First-principles data

Q: What does DFT-r2SCAN give for BaLa2MnS5 (I4/mcm)?
A: The V_zz at the Ba nucleus is -3.18 ×10²¹ V/m², the barium electric field gradient (EFG) asymmetry parameter is 0.00, the unsigned quadrupole coupling constant (QCC) of Ba is 18.2 MHz, the highest-frequency Ba NQR line is 9.08 MHz, the V_zz at the La nucleus is -3.86 ×10²¹ V/m² and the lanthanum electric field gradient (EFG) asymmetry parameter is 0.13.

Task: estimate the DFT-HSE06 result for Mg6VH16 (#225).
Answer: calculated band-gap energy 0.0 eV

Task: estimate the r²SCAN+U result for Rb2Mn(SO4)2·6H2O (#14).
Answer: elastic stiffness C11 36.8 GPa, elastic stiffness C12 20.5 GPa, elastic stiffness C13 20.8 GPa, elastic stiffness C22 42.1 GPa, elastic stiffness C23 14.7 GPa and elastic stiffness C33 38.3 GPa

Q: What does DFT-r2SCAN give for Au2In (#36)?
A: The width of the energy range where the principal components of Re ε differ in sign is 0.00 eV and the average interband dielectric loss factor ε″ over the 800–2500 nm band is 51.

Task: estimate the r²SCAN+rVV10 result for Ba4GaN (#12).
Answer: shortest Ga–Ga distance 2.47 Å and d_NN(Ba–N) 2.66 Å

Q: What does DFT-r2SCAN give for NbPd12Cu6 (#148)?
A: The E_f is -0.2 eV per atom.

Q: What does r²SCAN+U give for CaLaCrTaO6 (#7)?
A: The Curie-Weiss temperature θ_CW is -35 K.

Q: What does r²SCAN+rVV10 give for La2YScSb4 (#10)?
A: The average net Bader charge per La atom is 1.57 e, the average net Bader charge per Y atom is 1.72 e, the average net Bader charge per Sc atom is 1.61 e and the average net Bader charge per Sb atom is -1.62 e.

Q: What does DFT-HSE06 give for Sc5AsS5 (#12)?
A: The calculated band-gap energy is 0.0 eV.

Q: What does r²SCAN+U+rVV10 give for C4H20MnN2O10S2 (P-1)?
A: The V_zz at the N nucleus is -3.18 ×10²¹ V/m², the nitrogen electric field gradient (EFG) asymmetry parameter is 0.87, the unsigned quadrupole coupling constant (QCC) of N is 1.57 MHz, the highest-frequency N NQR line is 1.52 MHz, the V_zz at the Mn nucleus is 0.78 ×10²¹ V/m² and the manganese electric field gradient (EFG) asymmetry parameter is 0.96.

Q: What does r²SCAN+rVV10 give for Y5ZrSb6 (#12)?
A: The interband imaginary permittivity ε″ at 3 eV is 12 and the interband imaginary permittivity ε″ at 5 eV is 10.

Q: What does DFT-r2SCAN give for KTP-type KSnO(PO4)?
A: The m*_h,∥c is 1.6 m0, the hole effective mass along b is 9.8 m0 and the a-axis hole effective mass is 45 m0.

Q: What does DFT-r2SCAN give for VNi4Pd3 (I4/mmm)?
A: The logarithmic derivative of the magnetic moment with respect to volume is 16.3 and the modulus of hydrostatic compression is 193 GPa.

Q: What does r²SCAN+rVV10 give for sodium tellurate dihydrate (#15)?
A: The occupation n_1s per H atom is 0.3, the occupied H 1s band centre relative to the VBM is -5.76 eV, the occupation n_5s per Te atom is 0.7, the occupied Te 5s band centre relative to the VBM is -9.50 eV, the occupation n_5p per Te atom is 1.4 and the occupied Te 5p band centre relative to the VBM is -5.15 eV.

Task: estimate the DFT-r2SCAN result for AgGa (#59).
Answer: perceptual lightness L* 89, a* value 2, b* 0.00 and metric chroma C*_ab 2

Q: What does DFT-r2SCAN give for Tl3Cr2HfS6 (C2/m)?
A: The ρ × λ (worst axis) is 442 ×10⁻¹⁶ Ω m² and the spin polarisation of the current is 20 %.

Q: What does DFT-r2SCAN give for LiMg2AtO6 (#146)?
A: The E_f is -1.6 eV per atom.

Q: What does r²SCAN+rVV10 give for NiVTe (P-3m1)?
A: The perceptual lightness L* is 74, the a* value is -2, the b* is -2 and the metric chroma C*_ab is 3.

Q: What does r²SCAN+U give for BiCrGeO5 (#2)?
A: The calculated minimum direct band gap is 2.28 eV and the calculated band gap with SOC is 1.98 eV.

Q: What does DFT-r2SCAN give for SrMgRh (#129) (remark: metallic, and in good metals electrons carry most of the heat)?
A: The ratio of bulk to shear moduli (K/G) is 1.93, the v_l is 3.80 km/s, the shear sound velocity is 2.10 km/s, the average sound speed v_avg is 2.34 km/s, the θ_Debye is 242 K and the lower limit of lattice thermal conductivity is 0.54 W/m·K.

Q: What does DFT-HSE06 give for Li2UF5 (#59)?
A: The calculated band-gap energy is 2.8 eV.

Q: What does DFT-r2SCAN give for CePdF6 (#163)?
A: The energy above hull (E_hull) is 53 meV atom⁻¹, the E_coh per atom is 4.63 eV per atom and the mass density is 4.70 g/cm³.

Q: What does DFT-r2SCAN give for K2Li4SbP (Pmm2)?
A: The shortest Li–Li distance is 2.49 Å, the d_NN(Li–P) is 2.51 Å, the d_NN(Li–Sb) is 2.75 Å and the d_NN(K–Li) is 3.33 Å.

Task: estimate the DFT-r2SCAN result for Sc3Ni8Sb (R3m).
Answer: occupation n_3d per Sc atom 2.0, scandium 3d band centre (filled states only, Fermi level at zero) -2.41 eV, occupation n_3d per Ni atom 8.9, nickel 3d band centre (filled states only, Fermi level at zero) -2.01 eV, occupation n_5s per Sb atom 1.6 and antimony 5s band centre (filled states only, Fermi level at zero) -10.51 eV